First-principles data

ordered FrCs0.5K1.5Cl3 (C2/m)
functional: r2SCAN
lowest zone-center optical phonon frequency (negative if imaginary): 36.92 cm^-1
mean high-frequency relative permittivity: 2.357
directionally averaged long-wavelength refractive index: 1.535

ordered In0.5Al0.5P0.25As0.75 (P-4m2)
functional: BEEF-vdW
lowest zone-center optical phonon frequency (negative if imaginary): 55.45 cm^-1

Ta6O (C2/m), at p = 5 GPa
functional: r2SCAN
lowest zone-center optical phonon frequency (negative if imaginary): 100.2 cm^-1

CuAl (Pnma)
functional: PBEsol
lowest zone-center optical phonon frequency (negative if imaginary): 52.22 cm^-1